DFT results

formula & space group & system & functional & remark & result \\
\hline
Y2SiS & Cmcm & - & r2SCAN & - & shear modulus 60 GPa; Young's modulus 148 GPa \\
Heusler AlTaCo₂(110) slab & - & - & r2SCAN & - & surface energy 2.77 J/m² \\
SnGa₂Te & #122 & - & HSE06 & - & complexity factor of the holes in HSE06 1.5; hole mass in HSE06, in the lightest direction 0.37 mₑ; hole mass in HSE06, in the heaviest direction 0.37 mₑ; least vertical distance from the holes' band to the next, near its edge, in HSE06 0.01 eV; assured complexity factor of the holes in HSE06 1.5; assured density-of-states mass of the holes in HSE06 0.50 mₑ \\
α-W₂LuKO₈ & - & - & r2SCAN & - & calculated band gap 4.00 eV \\
Hg₄Te₃Se & #31 & - & r²SCAN+rVV10 & - & net magnetic moment 0.00 μB per atom \\
Ti₄SiC₂ & #63 & - & r²SCAN+rVV10 & - & density 4.58 g/cm³; energy above competing phases 48 meV/atom; cohesive energy 6.60 eV/atom; states at Fermi level 0.43 per eV per atom \\
Ga₂ZnTi(212) slab & #123 & - & r²SCAN+rVV10 & - & surface energy 1.66 J/m² \\
Hf2Si & I4/mcm & - & PBEsol & - & shear modulus 105 GPa; Young's modulus 255 GPa \\
Ti₂SiC MAX phase & - & interstitial F atom (Fᵢ) & r2SCAN & sensitive to the k-mesh & binding energy of one added F atom 2.21 eV \\
CaGeB₂O₆ & #148 & - & HSE06 & - & calculated band gap 6.67 eV \\
Ir₂YP & #141 & - & r2SCAN & - & net magnetic moment 0.00 μB per atom \\
ZnGaAlSe4 & I-4 & (101) surface & r2SCAN & - & surface energy 0.47 J/m² \\
MgBe2Te3 & Cc & (33-1) surface & r²SCAN+rVV10 & - & surface energy 0.49 J/m² \\
ScC & #62 & Be in dilute solid solution & r2SCAN & - & heat of solution of Be on C's site 1.87 eV; heat of solution of Be on C's site at saturation 2.33 eV; change of volume by one atom of Be on C's site 7.8 Å³ \\
InBiS₂ & #166 & - & r²SCAN+rVV10 & - & volume 25.6 Å³ per atom \\
KNaGeO3 & Pna21 & - & r2SCAN & - & density 3.47 g/cm³; energy above competing phases 0 meV/atom; cohesive energy 4.33 eV/atom \\
CuLiO₂ & #12 & - & r2SCAN & - & density 4.58 g/cm³; energy above competing phases 26 meV/atom; cohesive energy 4.04 eV/atom \\
CuIn2AsTe2 & I-4m2 & (001) surface & the study of adsorption in HSE06 (starting from r²SCAN+rVV10's structures) & - & adsorption energy of H by HSE06 1.40 eV \\
Rh₁₂Na₂Ge₇ & #174 & interstitial He atom (Heᵢ) & r2SCAN & - & binding energy of one added He atom -1.78 eV; volume that one added He atom takes up 5.8 Å³; change of the cell's net moment with one He atom added 0.00 μB \\
CdZr6N4 & Cmcm & - & PBEsol & - & net magnetic moment 0.00 μB per atom \\
IrIn & C2/m & (31-1) surface & r2SCAN & - & surface energy 1.45 J/m² \\
Ni₃W₂Si(11-20) slab & #194 & - & r2SCAN & on (11−20), next to Ni and W & energy of H2S's fragments side by side in r2SCAN -2.91 eV \\
RhYO₃(011) slab & #62 & - & r2SCAN & may be polar & surface energy 2.11 J/m² \\
A15 AlNb₃(321) slab & #223 & - & r2SCAN & - & surface energy 2.27 J/m² \\